Relaxed structures from a DFT study of Be on C's site next to Sn on C's site in C (Fd-3m)

They can include metastable forms, forms that only their symmetry keeps from distorting, and reference structures, such as a clean host or a free molecule. Many lattices were held, and may come from another functional. Learned potentials proposed many of the starting structures, and made any amorphous part.

A supercell with the defect (1 Be, 214 C and 1 Sn atoms), relaxed in r2SCAN:
216
Lattice="0 0 10.6793 0 -10.6793 0 10.6793 0 0" pbc="T T T"
Sn 0.21 -10.468 0.21
C 4.009 -10.236 0.443
C 2.24 -8.439 0.416
C 5.779 -8.448 0.445
C 0.443 -6.67 0.443
C 4.013 -6.667 0.441
C 7.541 -6.649 0.45
C 2.231 -4.9 0.445
C 5.783 -4.897 0.449
C 4.03 -3.139 0.45
C 7.554 -10.228 0.451
C 9.282 -8.391 0.472
C 9.343 -4.895 0.45
C 0.452 -3.126 0.451
C 7.545 -3.135 0.461
C 2.288 -1.398 0.471
C 5.784 -1.336 0.451
C 9.284 -1.395 0.569
C 3.108 -9.355 1.324
C 6.665 -9.338 1.341
C 1.324 -7.571 1.324
C 4.889 -7.564 1.334
C 8.412 -7.52 1.339
C 3.115 -5.79 1.334
C 6.662 -5.776 1.339
C 10.232 -5.782 1.339
C 1.341 -4.014 1.341
C 4.903 -4.017 1.339
C 8.451 -4.013 1.349
C 3.159 -2.267 1.339
C 6.666 -2.227 1.349
C 4.897 -0.447 1.339
C 10.229 -2.265 1.383
C 8.415 -0.449 1.382
C 10.059 -9.214 1.465
C 1.464 -0.621 1.464
C 2.24 -10.263 2.24
C 5.779 -10.234 2.231
C 3.996 -8.459 2.22
C 0.416 -8.439 2.24
C 7.544 -8.443 2.236
C 2.22 -6.683 2.22
C 5.777 -6.673 2.227
C 9.334 -6.66 2.233
C 0.446 -4.901 2.231
C 4.006 -4.902 2.227
C 7.559 -4.895 2.233
C 2.236 -3.135 2.236
C 5.784 -3.121 2.233
C 4.019 -1.346 2.233
C 9.282 -10.207 2.288
C 9.345 -3.14 2.255
C 0.472 -1.399 2.288
C 7.54 -1.334 2.255
C 1.324 -9.355 3.108
C 4.889 -9.345 3.115
C 3.109 -7.57 3.109
C 6.663 -7.559 3.12
C 10.23 -7.544 3.135
C 1.334 -5.79 3.115
C 4.892 -5.787 3.116
C 8.449 -5.779 3.124
C 3.12 -4.016 3.12
C 6.674 -4.005 3.122
C 10.234 -4.021 3.134
C 4.9 -2.23 3.124
C 8.451 -2.228 3.13
C 3.134 -0.45 3.134
C 6.658 -0.445 3.134
C 10.233 -0.446 3.134
C 8.412 -9.34 3.159
C 1.339 -2.267 3.159
C 0.443 -10.236 4.009
C 4.013 -10.238 4.012
C 7.541 -10.229 4.03
C 2.22 -8.459 3.996
C 5.777 -8.452 4.006
C 9.334 -8.446 4.019
C 0.441 -6.666 4.013
C 4.002 -6.677 4.002
C 7.559 -6.671 4.008
C 2.228 -4.902 4.006
C 5.784 -4.896 4.008
C 9.343 -4.898 4.015
C 0.45 -3.139 4.029
C 4.009 -3.12 4.008
C 7.564 -3.116 4.015
C 2.233 -1.346 4.019
C 5.782 -1.336 4.016
C 9.343 -1.337 4.016
C 3.115 -9.344 4.889
C 6.662 -9.34 4.903
C 10.232 -9.34 4.897
C 1.334 -7.564 4.889
C 4.892 -7.563 4.892
C 8.449 -7.555 4.9
C 3.117 -5.787 4.892
C 6.673 -5.782 4.897
C 10.234 -5.78 4.899
C 1.339 -4.017 4.903
C 4.898 -4.006 4.897
C 8.454 -4.004 4.901
C 3.124 -2.23 4.9
C 6.675 -2.225 4.902
C 10.237 -2.229 4.903
C 1.339 -0.447 4.897
C 4.899 -0.445 4.899
C 8.45 -0.442 4.903
C 2.231 -10.234 5.779
C 5.783 -10.23 5.782
C 9.343 -10.229 5.784
C 4.006 -8.452 5.777
C 0.446 -8.448 5.778
C 7.559 -8.446 5.784
C 2.228 -6.673 5.777
C 5.784 -6.671 5.783
C 9.343 -6.664 5.781
C 0.449 -4.897 5.782
C 4.008 -4.896 5.783
C 7.565 -4.891 5.788
C 2.234 -3.121 5.784
C 5.789 -3.114 5.788
C 9.347 -3.115 5.788
C 0.451 -1.336 5.784
C 4.016 -1.336 5.781
C 7.564 -1.332 5.788
C 1.341 -9.338 6.665
C 4.903 -9.34 6.662
C 8.451 -9.33 6.666
C 3.12 -7.559 6.662
C 6.674 -7.557 6.674
C 10.234 -7.544 6.658
C 1.339 -5.776 6.662
C 4.898 -5.782 6.673
C 8.454 -5.778 6.675
C 3.122 -4.005 6.674
C 6.677 -4.002 6.677
C 10.24 -4.011 6.668
C 1.349 -2.228 6.666
C 4.902 -2.225 6.675
C 8.456 -2.224 6.676
C 3.134 -0.445 6.658
C 6.668 -0.439 6.668
C 10.242 -0.438 6.668
C 4.03 -10.229 7.54
C 7.545 -10.218 7.544
C 2.236 -8.443 7.544
C 9.345 -8.424 7.539
C 0.45 -6.649 7.54
C 0.461 -3.135 7.544
C 2.255 -1.334 7.539
C 9.352 -1.328 7.546
C 0.452 -10.228 7.553
C 5.784 -8.446 7.558
C 4.009 -6.671 7.559
C 7.564 -6.664 7.563
C 2.234 -4.895 7.558
C 5.789 -4.891 7.565
C 9.347 -4.891 7.564
C 4.015 -3.116 7.563
C 7.569 -3.11 7.569
C 5.789 -1.332 7.564
C 3.159 -9.34 8.412
C 10.229 -9.296 8.414
C 4.9 -7.555 8.449
C 1.339 -7.52 8.412
C 3.124 -5.779 8.449
C 10.237 -5.776 8.45
C 10.27 -2.254 8.425
C 1.382 -0.45 8.414
C 4.903 -0.442 8.45
C 8.426 -0.41 8.425
C 6.666 -9.33 8.451
C 8.451 -7.549 8.451
C 6.675 -5.777 8.454
C 1.349 -4.013 8.451
C 4.902 -4.004 8.454
C 8.456 -4.003 8.455
C 3.13 -2.228 8.451
C 6.676 -2.224 8.455
C 2.288 -10.208 9.281
C 5.784 -10.228 9.343
C 9.284 -10.11 9.284
C 0.472 -8.391 9.28
C 4.019 -8.446 9.333
C 7.54 -8.424 9.345
C 2.233 -6.66 9.333
C 5.782 -6.663 9.343
C 9.343 -6.663 9.342
C 0.451 -4.895 9.343
C 4.016 -4.898 9.343
C 7.564 -4.89 9.347
C 2.255 -3.14 9.345
C 5.789 -3.115 9.347
C 0.569 -1.396 9.283
C 4.016 -1.337 9.342
C 9.352 -3.133 9.351
C 7.547 -1.328 9.351
Be 9.698 -0.981 9.698
C 1.464 -9.215 10.058
C 4.897 -9.34 10.232
C 8.414 -9.297 10.23
C 3.134 -7.544 10.229
C 6.658 -7.545 10.234
C 10.233 -7.545 10.233
C 1.34 -5.782 10.232
C 4.899 -5.78 10.234
C 8.45 -5.776 10.237
C 3.134 -4.021 10.234
C 6.668 -4.011 10.24
C 10.241 -4.01 10.241
C 1.382 -2.265 10.229
C 4.903 -2.229 10.237
C 3.133 -0.446 10.233
C 6.668 -0.437 10.242
C 8.426 -2.254 10.269
